Relaxed structures from a DFT study of interstitial Zn at the Frank partial of vacancy type in Si (Fd-3m)

They can include metastable forms and reference structures, such as a clean host or a free molecule. Learned potentials proposed many of the starting structures, and made any amorphous part.

The defect in the dipole's cell (Si616Zn, charge +2, net moment 0.2 μB), relaxed in r2SCAN:
617
Lattice="21.269 -20.057 -2.2998 19.0102 20.057 1.6686 0 0 15.3992" pbc="T T T"
Si 34.015 -6.1 -0.572
Si 34.021 -3.707 -0.586
Si 36.24 -2.81 -0.6
Si 31.847 -7.119 -0.537
Si 29.481 -3.421 -0.5
Si 22.958 -13.409 -0.354
Si 22.991 -11.062 -0.36
Si 29.695 -10.64 -0.438
Si 25.218 -10.215 -0.386
Si 25.244 -7.87 -0.386
Si 20.748 -7.282 -0.357
Si 27.425 -6.923 -0.419
Si 20.766 -4.967 -0.357
Si 27.431 -4.583 -0.399
Si 22.98 -4.191 -0.363
Si 18.638 -1.136 -0.385
Si 18.387 -17.289 -0.329
Si 20.665 -16.537 -0.338
Si 20.701 -14.187 -0.334
Si 16.15 -13.306 -0.295
Si 16.183 -10.938 -0.291
Si 18.469 -10.328 -0.325
Si 18.503 -8.003 -0.336
Si 14.018 -6.858 -0.293
Si 14.039 -4.527 -0.331
Si 16.349 -4.158 -0.348
Si 22.936 -1.893 -0.33
Si 25.094 -1.08 -0.293
Si 11.75 -9.673 -0.192
Si 11.723 -7.29 -0.161
Si 25.116 1.185 -0.158
Si 7.338 -6.027 -0.083
Si 7.373 -3.618 -0.039
Si 9.648 -2.876 -0.045
Si 0.53 0.385 0.031
Si 2.784 -0.382 0.051
Si 7.295 0.434 0.137
Si 9.534 -0.353 0.248
Si 29.254 1.345 1.049
Si 30.771 -0.425 1.208
Si 13.197 -1.364 1.265
Si 33.061 -0.545 1.288
Si 39.653 -0.387 1.311
Si 37.395 0.381 1.294
Si 30.723 -6.44 1.412
Si 30.732 -4.043 1.396
Si 32.92 -2.981 1.366
Si 15.477 -1.141 1.416
Si 30.409 3.389 1.396
Si 32.796 3.666 1.379
Si 32.878 6.103 1.414
Si 26.343 -13.287 1.546
Si 26.371 -10.917 1.534
Si 28.56 -9.94 1.499
Si 28.594 -7.563 1.497
Si 24.116 -7.159 1.548
Si 19.691 -1.909 1.531
Si 15.454 1.125 1.521
Si 28.526 7.45 1.488
Si 28.499 9.819 1.519
Si 21.821 -17.294 1.584
Si 24.085 -16.503 1.576
Si 17.282 -14.125 1.618
Si 24.109 -14.143 1.568
Si 19.562 -13.428 1.595
Si 19.6 -11.085 1.595
Si 21.856 -10.327 1.57
Si 15.104 -10.066 1.642
Si 21.888 -7.99 1.567
Si 15.109 -7.723 1.626
Si 17.401 -7.224 1.59
Si 17.434 -4.924 1.575
Si 24.136 -4.824 1.566
Si 19.66 -4.217 1.566
Si 26.335 -3.902 1.56
Si 12.962 -3.644 1.592
Si 21.851 -1.145 1.576
Si 21.825 1.158 1.631
Si 17.566 1.94 1.586
Si 23.956 4.204 1.621
Si 26.246 4.609 1.573
Si 26.252 6.947 1.58
Si 21.773 8.047 1.64
Si 21.783 10.367 1.645
Si 24.059 11.005 1.607
Si 24.074 13.363 1.625
Si 12.829 -10.601 1.715
Si 26.242 -1.579 1.665
Si 23.991 1.923 1.716
Si 17.361 4.219 1.671
Si 12.765 4.392 1.741
Si 19.557 5.002 1.652
Si 19.539 7.311 1.669
Si 14.978 7.782 1.716
Si 15.009 10.142 1.724
Si 17.232 11.029 1.69
Si 17.259 13.383 1.695
Si 19.511 14.183 1.668
Si 19.535 16.534 1.68
Si 21.808 17.293 1.667
Si 8.395 -6.957 1.827
Si 10.646 -6.343 1.789
Si 10.654 -3.93 1.838
Si 12.79 6.768 1.76
Si 10.551 10.54 1.777
Si 3.951 -3.542 1.915
Si 6.224 -2.793 1.902
Si 10.68 3.124 1.937
Si 6.205 3.643 1.941
Si 6.215 6.032 1.916
Si 8.399 7.019 1.884
Si 6.171 -0.386 2.036
Si 3.929 0.403 1.987
Si 3.964 2.793 1.951
Si 10.56 0.665 2.231
Si 27.961 -0.08 2.391
Si 12.616 -0.12 3.133
Si 29.834 -1.111 3.232
Si 36.314 -0.415 3.237
Si 34.09 0.379 3.227
Si 31.862 -7.139 3.339
Si 34.03 -6.116 3.298
Si 34.052 -3.727 3.291
Si 36.265 -2.814 3.259
Si 33.97 2.807 3.279
Si 36.247 3.563 3.265
Si 29.698 -10.646 3.42
Si 27.451 -6.895 3.439
Si 29.612 -3.462 3.385
Si 16.497 -1.891 3.353
Si 18.649 -1.138 3.443
Si 14.239 1.575 3.437
Si 29.555 4.2 3.432
Si 29.58 6.563 3.434
Si 31.851 7.07 3.36
Si 18.394 -17.284 3.519
Si 20.67 -16.532 3.511
Si 20.706 -14.182 3.516
Si 22.964 -13.403 3.496
Si 22.998 -11.054 3.491
Si 18.464 -10.337 3.525
Si 25.228 -10.203 3.465
Si 18.49 -8.014 3.514
Si 25.261 -7.852 3.468
Si 20.732 -7.299 3.494
Si 20.736 -4.988 3.494
Si 14.039 -4.528 3.517
Si 27.478 -4.542 3.473
Si 16.349 -4.16 3.498
Si 22.939 -4.219 3.488
Si 22.83 -1.93 3.518
Si 18.608 1.164 3.497
Si 20.759 1.933 3.541
Si 27.292 3.719 3.528
Si 22.87 4.969 3.55
Si 25.159 7.804 3.514
Si 25.153 10.148 3.52
Si 27.422 10.723 3.464
Si 16.16 -13.315 3.553
Si 16.181 -10.949 3.558
Si 14.016 -6.861 3.556
Si 24.953 -1.113 3.552
Si 13.973 3.855 3.64
Si 20.66 4.241 3.567
Si 16.161 4.805 3.606
Si 16.151 7.133 3.631
Si 22.879 7.271 3.556
Si 18.372 7.988 3.599
Si 18.387 10.322 3.608
Si 20.636 11.101 3.576
Si 20.661 13.441 3.587
Si 16.111 14.119 3.624
Si 22.934 14.155 3.557
Si 16.127 16.485 3.622
Si 18.381 17.292 3.608
Si 11.746 -9.68 3.658
Si 11.723 -7.296 3.688
Si 24.911 1.154 3.696
Si 11.652 7.454 3.698
Si 11.69 9.839 3.7
Si 13.865 10.851 3.656
Si 13.892 13.227 3.654
Si 7.335 -6.025 3.767
Si 7.371 -3.615 3.811
Si 9.646 -2.875 3.805
Si 9.542 6.292 3.809
Si 2.783 -0.38 3.898
Si 0.53 0.386 3.878
Si 7.344 2.865 3.87
Si 9.533 3.868 3.856
Si 7.292 0.435 3.988
Si 27.181 1.419 3.951
Si 9.534 -0.351 4.1
Si 30.795 0.28 4.974
Si 13.209 -1.363 5.112
Si 33.002 -0.481 5.127
Si 32.914 -2.932 5.205
Si 39.682 -0.387 5.177
Si 37.442 0.386 5.168
Si 30.593 2.92 5.189
Si 32.858 3.66 5.223
Si 30.739 -6.449 5.292
Si 30.782 -4.057 5.29
Si 15.491 -1.141 5.261
Si 32.894 6.09 5.26
Si 21.819 -17.294 5.438
Si 24.083 -16.502 5.428
Si 24.109 -14.141 5.419
Si 19.566 -13.427 5.446
Si 26.343 -13.284 5.397
Si 19.6 -11.085 5.445
Si 26.374 -10.912 5.387
Si 21.856 -10.327 5.42
Si 28.562 -9.935 5.355
Si 21.883 -7.992 5.416
Si 28.604 -7.556 5.355
Si 17.389 -7.236 5.441
Si 24.111 -7.158 5.395
Si 17.418 -4.935 5.426
Si 24.116 -4.827 5.408
Si 19.64 -4.228 5.418
Si 26.304 -3.888 5.396
Si 12.964 -3.643 5.441
Si 19.645 -1.92 5.386
Si 21.791 -1.152 5.434
Si 15.463 1.126 5.358
Si 17.577 1.938 5.419
Si 26.218 4.606 5.445
Si 26.239 6.943 5.435
Si 28.513 7.453 5.366
Si 28.494 9.82 5.384
Si 17.289 -14.124 5.471
Si 15.094 -10.083 5.49
Si 15.097 -7.737 5.475
Si 26.107 -1.582 5.511
Si 21.728 1.15 5.496
Si 17.361 4.216 5.517
Si 23.929 4.198 5.481
Si 19.556 4.999 5.496
Si 19.537 7.308 5.515
Si 21.77 8.044 5.486
Si 21.781 10.365 5.493
Si 17.231 11.029 5.54
Si 24.056 11.004 5.451
Si 17.259 13.383 5.544
Si 24.071 13.364 5.472
Si 19.51 14.184 5.517
Si 19.536 16.535 5.529
Si 21.807 17.296 5.515
Si 12.817 -10.623 5.562
Si 10.647 -6.343 5.637
Si 23.866 1.921 5.582
Si 12.766 4.392 5.59
Si 12.791 6.768 5.611
Si 14.978 7.78 5.566
Si 15.009 10.141 5.576
Si 10.558 10.527 5.644
Si 8.394 -6.95 5.678
Si 10.656 -3.929 5.686
Si 8.4 7.014 5.739
Si 3.948 -3.538 5.765
Si 6.221 -2.789 5.752
Si 3.917 0.403 5.842
Si 3.961 2.792 5.803
Si 10.681 3.124 5.786
Si 6.204 3.641 5.793
Si 6.215 6.03 5.769
Si 6.164 -0.383 5.887
Si 27.706 0.13 5.887
Si 10.569 0.665 6.081
Si 29.72 -0.71 6.809
Si 12.629 -0.118 6.981
Si 34.029 -6.091 7.145
Si 34.044 -3.691 7.134
Si 29.587 -3.196 7.125
Si 36.266 -2.808 7.109
Si 36.308 -0.41 7.085
Si 34.088 0.394 7.058
Si 34 2.815 7.135
Si 36.267 3.566 7.123
Si 31.873 -7.14 7.206
Si 16.487 -1.894 7.212
Si 29.598 3.997 7.153
Si 29.599 6.431 7.223
Si 31.845 7.043 7.199
Si 22.966 -13.398 7.347
Si 23.003 -11.045 7.341
Si 29.701 -10.645 7.272
Si 25.234 -10.184 7.313
Si 25.273 -7.825 7.312
Si 20.725 -7.305 7.343
Si 27.465 -6.835 7.278
Si 20.724 -4.996 7.343
Si 27.505 -4.457 7.29
Si 22.924 -4.227 7.335
Si 18.637 -1.141 7.311
Si 14.259 1.574 7.285
Si 27.417 10.73 7.315
Si 18.392 -17.285 7.381
Si 20.67 -16.533 7.368
Si 20.706 -14.181 7.369
Si 16.158 -13.316 7.402
Si 16.178 -10.951 7.408
Si 18.461 -10.34 7.374
Si 18.484 -8.019 7.364
Si 14.012 -6.865 7.405
Si 14.034 -4.532 7.367
Si 16.342 -4.164 7.35
Si 22.763 -1.944 7.377
Si 24.866 -1.12 7.411
Si 18.563 1.16 7.36
Si 20.701 1.934 7.411
Si 27.296 3.709 7.362
Si 20.642 4.242 7.421
Si 22.85 4.971 7.405
Si 22.868 7.273 7.408
Si 25.146 7.813 7.358
Si 18.372 7.987 7.447
Si 25.148 10.155 7.366
Si 20.634 11.102 7.424
Si 20.658 13.442 7.437
Si 22.931 14.16 7.404
Si 11.744 -9.686 7.502
Si 11.719 -7.299 7.535
Si 24.833 1.148 7.535
Si 13.976 3.852 7.488
Si 16.162 4.802 7.455
Si 16.152 7.13 7.482
Si 18.385 10.322 7.458
Si 13.871 10.844 7.515
Si 13.903 13.219 7.518
Si 16.119 14.116 7.48
Si 16.14 16.481 7.481
Si 18.391 17.292 7.463
Si 7.334 -6.014 7.613
Si 11.656 7.447 7.554
Si 11.697 9.83 7.563
Si 7.371 -3.609 7.658
Si 9.648 -2.873 7.653
Si 27.102 1.419 7.691
Si 7.344 2.863 7.721
Si 9.534 3.866 7.707
Si 9.544 6.288 7.662
Si 2.779 -0.381 7.764
Si 0.522 0.386 7.753
Si 7.294 0.434 7.836
Si 9.536 -0.351 7.946
Si 30.717 0.37 8.749
Si 32.93 -0.442 8.933
Si 32.889 -2.888 9.04
Si 13.207 -1.362 8.965
Si 39.64 -0.386 9.048
Si 37.375 0.385 9.048
Si 30.586 2.933 9.044
Si 30.708 -6.364 9.099
Si 30.722 -3.923 9.063
Si 15.489 -1.141 9.12
Si 32.854 3.665 9.067
Si 32.893 6.09 9.109
Si 26.344 -13.278 9.246
Si 26.375 -10.904 9.233
Si 28.561 -9.919 9.195
Si 28.603 -7.532 9.188
Si 24.11 -7.155 9.24
Si 24.119 -4.825 9.248
Si 26.307 -3.878 9.225
Si 15.461 1.125 9.225
Si 28.527 7.404 9.161
Si 28.501 9.789 9.207
Si 21.82 -17.293 9.291
Si 24.084 -16.499 9.28
Si 17.279 -14.128 9.322
Si 24.11 -14.137 9.27
Si 19.56 -13.43 9.297
Si 19.598 -11.088 9.295
Si 21.854 -10.327 9.269
Si 15.096 -10.077 9.339
Si 21.882 -7.992 9.263
Si 15.099 -7.732 9.325
Si 17.39 -7.234 9.291
Si 17.418 -4.934 9.277
Si 19.64 -4.228 9.271
Si 12.965 -3.641 9.291
Si 19.644 -1.92 9.256
Si 26.07 -1.58 9.335
Si 21.791 -1.152 9.314
Si 17.574 1.937 9.296
Si 23.929 4.199 9.325
Si 26.218 4.63 9.262
Si 26.237 6.96 9.269
Si 21.764 8.048 9.337
Si 21.778 10.369 9.342
Si 24.05 11.018 9.293
Si 24.07 13.374 9.317
Si 12.82 -10.612 9.41
Si 21.696 1.15 9.352
Si 23.827 1.924 9.431
Si 17.354 4.215 9.371
Si 12.769 4.386 9.441
Si 19.546 5 9.351
Si 19.533 7.31 9.367
Si 14.981 7.777 9.42
Si 15.013 10.138 9.433
Si 17.234 11.028 9.394
Si 17.261 13.383 9.402
Si 19.512 14.184 9.372
Si 19.535 16.535 9.388
Si 21.807 17.294 9.372
Si 8.395 -6.947 9.514
Si 10.648 -6.34 9.484
Si 10.657 -3.927 9.535
Si 12.795 6.761 9.464
Si 10.563 10.526 9.504
Si 3.952 -3.542 9.618
Si 6.224 -2.791 9.604
Si 27.672 0.134 9.601
Si 10.682 3.12 9.637
Si 6.204 3.643 9.643
Si 6.216 6.032 9.62
Si 8.402 7.015 9.59
Si 6.173 -0.385 9.737
Si 3.93 0.404 9.693
Si 3.962 2.794 9.654
Si 10.563 0.663 9.93
Si 29.669 -0.668 10.574
Si 12.618 -0.122 10.833
Si 31.843 -7.104 11.018
Si 34.006 -6.073 10.992
Si 33.995 -3.668 10.985
Si 29.573 -3.165 10.974
Si 36.229 -2.804 10.966
Si 36.187 -0.407 10.967
Si 33.898 0.391 10.955
Si 33.964 2.818 10.993
Si 36.247 3.558 10.977
Si 29.584 4.059 10.986
Si 31.846 7.056 11.044
Si 29.697 -10.64 11.111
Si 27.467 -6.835 11.118
Si 27.505 -4.455 11.121
Si 16.492 -1.888 11.07
Si 14.244 1.571 11.141
Si 29.593 6.472 11.063
Si 27.419 10.735 11.137
Si 18.38 -17.284 11.232
Si 20.663 -16.532 11.218
Si 20.703 -14.18 11.218
Si 22.964 -13.397 11.197
Si 23.002 -11.044 11.189
Si 18.463 -10.336 11.224
Si 25.234 -10.183 11.161
Si 18.489 -8.014 11.213
Si 25.274 -7.823 11.156
Si 20.73 -7.301 11.193
Si 20.733 -4.991 11.193
Si 14.04 -4.524 11.218
Si 16.35 -4.157 11.204
Si 22.936 -4.227 11.184
Si 22.809 -1.942 11.245
Si 18.643 -1.136 11.177
Si 18.59 1.165 11.232
Si 27.283 3.771 11.177
Si 22.849 4.974 11.249
Si 25.141 7.847 11.185
Si 25.145 10.18 11.204
Si 16.156 -13.309 11.253
Si 16.18 -10.944 11.258
Si 14.019 -6.856 11.255
Si 24.926 -1.123 11.292
Si 20.737 1.937 11.296
Si 13.975 3.851 11.343
Si 20.643 4.245 11.269
Si 16.161 4.801 11.31
Si 16.154 7.128 11.334
Si 22.87 7.277 11.255
Si 18.373 7.986 11.301
Si 18.389 10.321 11.311
Si 20.637 11.102 11.277
Si 20.662 13.441 11.289
Si 16.113 14.122 11.334
Si 22.935 14.155 11.258
Si 16.124 16.489 11.34
Si 18.379 17.293 11.32
Si 11.75 -9.669 11.351
Si 11.725 -7.287 11.385
Si 24.798 1.145 11.38
Si 27.049 1.479 11.366
Si 11.658 7.442 11.405
Si 11.701 9.825 11.414
Si 13.868 10.855 11.365
Si 13.894 13.236 11.369
Si 7.338 -6.026 11.463
Si 7.374 -3.617 11.509
Si 9.648 -2.876 11.504
Si 9.546 6.286 11.511
Si 2.786 -0.382 11.606
Si 0.532 0.387 11.592
Si 7.346 2.862 11.57
Si 9.535 3.864 11.556
Si 7.296 0.433 11.687
Si 9.536 -0.353 11.797
Si 30.357 0.507 12.588
Si 13.199 -1.363 12.816
Si 30.694 -6.393 12.942
Si 30.674 -3.967 12.926
Si 32.825 -2.917 12.92
Si 32.682 -0.471 12.871
Si 39.651 -0.387 12.871
Si 37.391 0.385 12.86
Si 30.542 3.047 12.9
Si 32.839 3.687 12.921
Si 28.557 -9.929 13.04
Si 28.586 -7.548 13.036
Si 15.479 -1.141 12.97
Si 32.886 6.112 12.962
Si 28.516 7.483 12.983
Si 28.497 9.842 13.042
Si 21.821 -17.295 13.135
Si 24.085 -16.502 13.126
Si 24.109 -14.141 13.117
Si 19.557 -13.429 13.147
Si 26.342 -13.283 13.092
Si 19.599 -11.085 13.144
Si 26.37 -10.911 13.08
Si 21.856 -10.324 13.118
Si 21.891 -7.987 13.112
Si 17.404 -7.22 13.142
Si 24.121 -7.152 13.09
Si 17.435 -4.921 13.129
Si 24.138 -4.815 13.096
Si 19.661 -4.215 13.124
Si 26.34 -3.886 13.072
Si 12.963 -3.643 13.142
Si 19.677 -1.907 13.111
Si 15.454 1.125 13.074
Si 17.566 1.939 13.146
Si 26.192 4.72 13.054
Si 26.231 7.03 13.096
Si 17.274 -14.126 13.173
Si 15.111 -10.056 13.19
Si 15.112 -7.715 13.175
Si 26.265 -1.563 13.154
Si 21.833 -1.138 13.173
Si 27.898 0.235 13.182
Si 21.787 1.166 13.231
Si 17.36 4.218 13.224
Si 23.93 4.21 13.168
Si 19.556 5.001 13.205
Si 19.538 7.31 13.219
Si 21.771 8.048 13.189
Si 21.783 10.368 13.194
Si 17.235 11.028 13.242
Si 24.058 11.006 13.153
Si 17.262 13.382 13.249
Si 24.074 13.364 13.173
Si 19.513 14.183 13.221
Si 19.537 16.533 13.235
Si 21.809 17.293 13.22
Si 12.837 -10.582 13.263
Si 10.648 -6.342 13.337
Si 23.946 1.932 13.347
Si 12.768 4.385 13.293
Si 12.796 6.759 13.314
Si 14.981 7.778 13.267
Si 15.014 10.138 13.277
Si 10.55 10.548 13.332
Si 8.397 -6.955 13.373
Si 10.655 -3.929 13.387
Si 8.4 7.019 13.434
Si 3.953 -3.543 13.466
Si 6.225 -2.794 13.452
Si 3.93 0.403 13.539
Si 3.965 2.793 13.502
Si 10.681 3.121 13.487
Si 6.206 3.643 13.491
Si 6.216 6.032 13.466
Si 6.173 -0.387 13.586
Si 10.561 0.664 13.78
Zn 29.619 -1.053 14.584
Si 12.615 -0.121 14.683
Si 33.964 0.386 14.728
Si 36.23 -0.411 14.755
Si 33.939 2.812 14.842
Si 36.229 3.559 14.831
Si 29.561 4.276 14.798
Si 16.488 -1.89 14.914
Si 27.278 3.914 14.939
Si 29.592 6.621 14.889
Si 31.864 7.096 14.898
Si 14.24 1.573 14.991
Si 27.411 1.609 14.995
Si 27.423 10.725 15.004
Si 18.591 1.165 15.071
Si 20.738 1.937 15.131
Si 20.658 4.245 15.123
Si 22.868 4.977 15.104
Si 22.877 7.278 15.108
Si 25.157 7.817 15.065
Si 25.152 10.158 15.071
Si 20.638 11.101 15.127
Si 20.663 13.44 15.138
Si 22.937 14.153 15.109
Si 13.975 3.852 15.193
Si 16.161 4.804 15.159
Si 16.153 7.131 15.183
Si 11.653 7.452 15.246
Si 18.374 7.987 15.151
Si 11.692 9.838 15.247
Si 18.389 10.321 15.16
Si 13.865 10.852 15.204
Si 13.891 13.229 15.2
Si 16.11 14.119 15.175
Si 16.123 16.486 15.176
Si 18.379 17.291 15.161
Si 7.345 2.863 15.419
Si 9.533 3.868 15.405
Si 9.543 6.292 15.357
